Computed values

interstitial H near the interface of SiO2 on GaN(1-100), 1.3 Å into the GaN from interface 2, bonded to 1 N at charge +1, bonded to 3 Ga at charge -1 | DFT-HSE06 (remark: one site in one model; the H stays a proton, with its electrons on the stack's own atoms) | net spin moment (charge state 0) 1 μB | length of the H atom's shortest bond, to N (charge state 0) 1.012 Å | intrinsic atomic orbital (IAO) charge of the H atom (charge state 0) 0.30 e | largest Hirshfeld spin of one atom, on Ga (charge state 0) 0.48 μB
the reaction SiH2I2* → SiHI2* + H* on Si-terminated NbSi2(10-12) precovered with 5.2 I per nm², 1.53 nm² cell | optB88-vdW//rev-vdW-DF2 (remark: the same calculation in rev-vdW-DF2 missed its lab check on clean surfaces' barriers; the surface itself rearranges) | activation barrier from the adsorbed reactant 0.76 eV | reverse activation barrier from the separately adsorbed products 0.92 eV
GaF3(01-12) with one added GaF3 unit, reaction Ga* + 3 F* + PMe3(g) → GaF3(PMe3)(g) at the added Ga atom (originally bonded to 6 F), 2.01 nm² cell | r²SCAN+rVV10 (remark: not checked against measurements) | overall reaction energy per atom removed 1.15 eV
β-Si3N4(0001) with 6.0 NH2 and 6.0 NH per nm², N atom (in NH; bonded to H, and to N of the surface; accepting an H bond from N) of reacted atomic N (turned into NH (with H from the slab, on N)), coverage 0.67 per nm² | HSE06 ΔSCF on r²SCAN+rVV10 geometries (remark: its lab check passed, but had no case like this; other products may be lower; less sure, as electrons probably drifted into a level that the hole pulls down; about the mean of a spin-split line) | core-level N 1s binding energy (from the vacuum level of the adsorbate-free surface, calibrated to one measured line) 402.74 eV | core-level N 1s binding-energy shift (relative to the substrate's own line) 2.31 eV